Q: What does r2SCAN+D3(BJ) give for the point defect V(Ga) (q = 0) (site 1 of 4) in Ga4AlAs5 (R3m, rhombohedral) (40-atom cell, from the pure elements) (remark: doubtful: it includes the strain energy of another functional's geometry)?
A: The defect formation energy is 3.9 eV.

Task: estimate the DFT-LDA result for the point defect V(S) (q = 0) (site 2 of 2) in lithium hydrosulfide (Pmc2_1, orthorhombic) (24-atom cell, from the pure elements) (remark: doubtful: it includes the strain energy of another functional's geometry).
Answer: defect formation energy 2.5 eV